First-principles data

Crystal & Space group & System & Method & Remark & Work function [eV] \\
\hline
(111)-oriented Ti6Sn2O surface & Fm-3m & 4.8 Å film & DFT-LDA & - & 4.19 \\
ScAlGe & - & (100) film, about 8 Å thick (on the ordered crystal's own axes) & SCAN+rVV10 & - & 3.34 \\
(100)-oriented IrCuZnGa surface & I-4m2 & 7.6 Å film & HSE12 & doubtful & 4.41 \\
MgTi2C & R-3m & (11-20) surface, 9.2 Å film & r2SCAN+D3(BJ) & - & 3.32 \\
(0001)-oriented Ba3RuN3 surface & P63/m & 5.5 Å film & r2SCAN+SOC & - & 2.24 \\
CaSb & P63/mmc & (10-10) surface, 16.4 Å film & DFT-LDA & doubtful & 3.21 \\
Y6AsSb5 & C2/m & (010) surface, 19.3 Å film & r2SCAN meta-GGA & - & 4.13 \\
(100)-oriented CaMgSb surface & I4/mmm & 8.8 Å film & MS-PBEl & - & 3.50 \\
(100)-oriented TiCuGeSi surface & P4/nmm & 7.2 Å film & HSE06 hybrid DFT & - & 4.44 \\
(11-20)-oriented BaMgPdAl surface & R3m & 11.2 Å film & DFT-LDA & - & 3.17 \\
Ti4SnC2P & P-6m2 & (11-20) surface, 7.9 Å film & DFT-LDA & - & 4.14 \\
(001)-oriented TiVSn surface & I4/mmm & 21.4 Å film & HSE06 hybrid DFT & - & 4.20 \\
(110)-oriented PtHg surface & P4/mmm & 4.2 Å film & WC & - & 4.13 \\
(010)-oriented AgCuNiSn surface & Ama2 & 4.5 Å film & HSEsol & - & 4.61 \\
(11-20)-oriented Ba2NiGe surface & R3m & 8.5 Å film & DFT (PBEsol) & - & 2.49 \\
BaSn3 & - & (0001) film, about 8 Å thick, with Pb for the outermost Sn & DFT (PBEsol) & - & 3.63 \\
(010)-oriented AgCo2NiF8 surface & Cmmm & 10.2 Å film & r2SCAN+rVV10 & not the ground state & 6.52 \\
(11-20)-oriented Ti4GeC2Bi surface & P-6m2 & 7.9 Å film & r2SCAN+SOC & - & 3.80 \\
(111)-oriented ScRh3 surface & Pm-3m & 9.0 Å film & rVV10 & - & 4.61 \\
(110)-oriented Ag4Sn surface & I4/m & 9.2 Å film & DFT (PBEsol) & - & 4.08 \\
(111)-oriented Mg2Sc6N surface & Fm-3m & 10.4 Å film & DFT (PBEsol) & - & 4.02 \\
(110)-oriented MnFe3Ni surface & I4mm & 7.9 Å film & WC & - & 4.66 \\
Sr2PdCuAs4 & - & (110) film, about 8 Å thick (on the ordered crystal's own axes), with Ni for the outermost Pd & BEEF-vdW & - & 3.91 \\
(10-10)-oriented Y3FeAl3Sn2 surface & P-62m & 6.2 Å film & r2SCAN meta-GGA & - & 3.75 \\
TiCoNi2Al2 & - & (010) film, about 12 Å thick (on the ordered crystal's own axes) & DFT (PBEsol) & - & 4.88 \\
(110)-oriented TaRh4Al5 surface & P4/mmm & 6.2 Å film & HSE06 hybrid DFT & - & 4.56 \\
YRhZn & - & (10-10) film, about 12 Å thick (on the ordered crystal's own axes), with Ir for the outermost Rh & DFT (PBEsol) & - & 3.16 \\
(100)-oriented Pd4Si surface & P4/nbm & 11.0 Å film & DFT (PBEsol) & - & 4.50 \\
(101)-oriented CoIn2 surface & I4/mcm & 10.5 Å film & DFT (PBEsol) & - & 4.38 \\
lithium ytterbium oxide (LiYbO2) & - & (001) film, about 7 Å thick, with Er for the outermost Yb & DFT (PBEsol) & - & 3.65 \\
Ca2Pd6Ga & C2/m & (001) surface, 11.7 Å film & r2SCAN meta-GGA & - & 4.81 \\
(11-20)-oriented BaTlAs surface & P3m1 & 4.6 Å film & HSE06 hybrid DFT & - & 2.93 \\